Calculated properties

Formula; System; Functional; Remark; Log10 of the uptake rate on Cu(111) over that on Ta2O5 (150 °C)
pair of bare Cu(111) and, as its reference, amorphous Ta2O5 with 4.7 OH/nm²; initial uptake of (cyclopentadienyl)trimethoxohafnium with no inhibitor, p_precursor = 10 Pa; transition-state theory on r²SCAN+rVV10 (no better than guessing on published processes); "this method missed its lab check on sticking probabilities; first steps on ideal surfaces, not a film's selectivity; one patch of a glass that a learned potential made; the slab has a lower form; this approach missed its lab check on selectivity"; -1.2